{"compound": "tetragonal CaCoP", "space_group": "P4/nmm, tetragonal", "method": "r²SCAN+SOC", "orbital moment of Co for c-axis magnetisation [μB]": 0.009}
{"compound": "orthorhombic Sc4IrGe8", "space_group": "Pmm2, orthorhombic", "method": "r2SCAN", "principal component of the electric field gradient at the iridium site [×10²¹ V/m²]": 1.93, "Ir quadrupolar asymmetry parameter ηQ": 0.19, "abs(CQ) for Ir [MHz]": 38.0, "highest Ir NQR frequency [MHz]": 19.1}
{"compound": "monoclinic BaMgP2O7", "space_group": "P21/c, monoclinic", "system": "temperature: 300 K", "method": "r2SCAN", "four-phonon scattering as a percentage of all scattering of heat-carrying phonons": 10, "percentage of κ_lat carried by phonon coherences": 28}
{"compound": "tetragonal Li2IrPdN", "space_group": "P4/mmm, tetragonal", "method": "r2SCAN", "Li quadrupolar asymmetry parameter ηQ": 0.38, "principal component of the electric field gradient at the iridium site [×10²¹ V/m²]": -35.4, "Ir quadrupolar asymmetry parameter ηQ": 0.00}
{"compound": "monoclinic Zn2GeSiN4", "space_group": "P21, monoclinic", "method": "r2SCAN", "refractive index n for polarisation along θ = 64° from z, φ = 0° from x": 2.250, "refractive index n for polarisation along θ = 26° from z, φ = 180° from x": 2.263, "n (E ∥ b)": 2.275}
{"compound": "ZnGeAs2(110) [I-42d]/SiGe(110) [F-43m] heterointerface", "method": "r²SCAN+rVV10 with HSE06 band edges", "remark": "not checked against measurements", "valence band offset Ev(ZnGeAs2) − Ev(SiGe) [eV]": -0.15, "conduction band offset Ec(ZnGeAs2) − Ec(SiGe) [eV]": -0.13}
{"compound": "Sr2Ge3O8", "space_group": "C2/m", "system": "interstitial Ge", "method": "r²SCAN with HSE06 band edges", "FWHM at 300 K of the luminescence from hole capture by a centre of charge 0 [eV]": 0.86}
{"compound": "orthorhombic BaZn2(BO3)2", "space_group": "P212121, orthorhombic", "system": "temperature: 300 K", "method": "r2SCAN", "lattice thermal conductivity along the a axis [W/(m·K)]": 1.1, "lattice thermal conductivity along [010] [W/(m·K)]": 1.0, "κL,c [W/(m·K)]": 1.1}
{"compound": "rhombohedral Rb4NaCe3S8", "space_group": "R-3m, rhombohedral", "method": "HSE06", "computed band gap [eV]": 1.1}
{"compound": "tetragonal TiNiPdPt", "space_group": "I-4m2, tetragonal", "method": "r2SCAN", "principal component of the electric field gradient at the platinum site [×10²¹ V/m²]": -30.0, "Pt quadrupolar asymmetry parameter ηQ": 0.00}
{"compound": "Pd4Ag4Au", "space_group": "I4/mmm", "system": "197Au Mössbauer spectrum", "method": "r2SCAN", "Mössbauer quadrupole splitting of gold [mm/s]": 0.66, "principal component of the electric field gradient at the gold site [×10²¹ V/m²]": 6.26, "Au quadrupolar asymmetry parameter ηQ": 0.00}
{"compound": "LaYO3(100) [Pnma]/AlGaAs2(001) [P-4m2] [zincblende (100)] interface", "method": "r²SCAN+rVV10", "ideal work of separation [J m⁻²]": 1.46, "interface dipole potential step ΔV [eV]": -2.05}
{"compound": "triclinic AgSO4", "space_group": "P-1, triclinic", "system": "temperature: 300 K", "method": "r2SCAN", "median heat-carrier speed in the most thermally conductive direction [km/s]": 2.4}
{"compound": "tetragonal LiNiIrF6", "space_group": "P42nm, tetragonal", "system": "193Ir Mössbauer spectrum", "method": "r2SCAN", "Mössbauer quadrupole splitting of iridium [mm/s]": 1.09, "principal component of the electric field gradient at the iridium site [×10²¹ V/m²]": 6.70, "Ir quadrupolar asymmetry parameter ηQ": 0.59}
{"compound": "orthorhombic MgAg3Au2", "space_group": "Cmmm, orthorhombic", "method": "r2SCAN", "abs(CQ) for Au [MHz]": 58.6, "highest Au NQR frequency [MHz]": 30.5}
{"compound": "CaMgPt2Ge2", "space_group": "P-3m1", "method": "r2SCAN", "principal component of the electric field gradient at the platinum site [×10²¹ V/m²]": 20.2, "Pt quadrupolar asymmetry parameter ηQ": 0.00}
{"compound": "amorphous Al0.8Sc0.2O1.5/InP interface", "method": "r2SCAN", "remark": "a learned potential made the glass; this method failed its lab check", "gate dielectric density [g/cm^3]": 3.161, "ion-clamped dielectric constant of the insulator": 3.013}
{"compound": "orthorhombic Y6Mg5Au", "space_group": "Cmmm, orthorhombic", "system": "197Au Mössbauer spectrum", "method": "r2SCAN", "Mössbauer quadrupole splitting of gold [mm/s]": 0.65, "principal component of the electric field gradient at the gold site [×10²¹ V/m²]": 5.29, "Au quadrupolar asymmetry parameter ηQ": 1}
{"compound": "BiTeBr on PbI2", "method": "r²SCAN+rVV10 with HSE06 band edges", "remark": "this method failed a lab check: barrier for holes", "valence band offset Ev(PbI2) − Ev(BiTeBr) [eV]": 0.146}
{"compound": "Zn4Se3S", "space_group": "R3m", "system": "holes", "method": "HSE06+SOC", "maximum PF/τ at 300 K [×10¹⁰ W/(m K² s)]": 4.1, "maximum PF/τ at 600 K [×10¹⁰ W/(m K² s)]": 15, "maximum PF/τ at 900 K [×10¹⁰ W/(m K² s)]": 32}
{"compound": "hexagonal CrPdAs", "space_group": "P-62m, hexagonal", "method": "r²SCAN+SOC", "orbital moment of Cr for c-axis magnetisation [μB]": -0.012, "chromium orbital moment m_orb for S ∥ a [μB]": -0.012}
{"compound": "tetragonal CoNi2Pt9", "space_group": "P4/mmm, tetragonal", "method": "r²SCAN+SOC", "magnetocrystalline anisotropy constant [MJ/m³]": 2.29, "magnetic anisotropy ΔE [meV per magnetic atom]": 0.82, "anisotropy field [T]": 13, "magnetic hardness parameter κ": 3.81, "theoretical limit of the magnetic energy product (BH)_max [kJ/m³]": 40}
{"compound": "orthorhombic LuFe4Ge2", "space_group": "Pnnm, orthorhombic", "method": "r²SCAN+SOC", "orbital moment μL of Lu for b-axis magnetisation [μB]": -0.019, "lutetium orbital moment m_orb for S ∥ a [μB]": -0.020}
{"compound": "orthorhombic Y2Co3", "space_group": "Immm, orthorhombic", "method": "r²SCAN+SOC", "orbital moment of Y for c-axis magnetisation [μB]": -0.009, "yttrium orbital moment m_orb for S ∥ a [μB]": -0.003}
{"compound": "orthorhombic Ti2Mn", "space_group": "Cmcm, orthorhombic", "method": "r²SCAN+SOC", "orbital moment of Mn for c-axis magnetisation [μB]": 0.005, "manganese orbital moment m_orb for S ∥ a [μB]": 0.007}
{"compound": "monoclinic Ba5RhP", "space_group": "P21/m, monoclinic", "method": "r²SCAN+rVV10", "principal component of the electric field gradient at the rhodium site [×10²¹ V/m²]": 4.55, "Rh quadrupolar asymmetry parameter ηQ": 0.81, "principal component of the electric field gradient at the phosphorus site [×10²¹ V/m²]": -1.25, "P quadrupolar asymmetry parameter ηQ": 0.45}
{"compound": "tetragonal Co2ZnAl", "space_group": "P4/mmm, tetragonal", "method": "r²SCAN+SOC", "magnetocrystalline anisotropy constant [MJ/m³]": 0.40, "magnetic anisotropy ΔE [meV per magnetic atom]": 0.057}
{"compound": "monoclinic C6H18Cl4MnN2", "space_group": "P21/c, monoclinic", "method": "r²SCAN+SOC", "orbital magnetic moment of manganese with spins along [1 0 −1] [μB]": 0.005, "orbital moment μL of Mn for b-axis magnetisation [μB]": 0.005}
{"compound": "rhombohedral Ba3Pt7B2", "space_group": "R-3m, rhombohedral", "method": "r2SCAN", "principal component of the electric field gradient at the boron site [×10²¹ V/m²]": -0.09, "abs(CQ) for B [MHz]": 0.085, "highest B NQR frequency [MHz]": 0.042}
{"compound": "RbZr2(PO4)3", "space_group": "R-3c", "system": "Nb on Zr's site", "method": "r²SCAN with HSE06 band edges", "transition level ε(+1/0) measured from the VBM [eV]": 3.97, "transition level ε(+1/0) measured down from the CBM [eV]": 2.35, "transition level ε(0/-1) measured from the VBM [eV]": 5.02, "transition level ε(0/-1) measured down from the CBM [eV]": 1.30, "transition level ε(-1/-2) measured from the VBM [eV]": 6.27, "transition level ε(-1/-2) measured down from the CBM [eV]": 0.06}
{"compound": "orthorhombic Mg3VN3", "space_group": "Cmcm, orthorhombic", "method": "r²SCAN shifted to the HSE06 gap", "optical absorption coefficient for vertical transitions at a wavelength of 589 nm [per μm]": 35}
{"compound": "tetragonal Pd5AuP", "space_group": "P4/mmm, tetragonal", "method": "r2SCAN", "principal component of the electric field gradient at the gold site [×10²¹ V/m²]": 6.86, "Au quadrupolar asymmetry parameter ηQ": 0.00, "abs(CQ) for Au [MHz]": 90.8, "highest Au NQR frequency [MHz]": 45.4}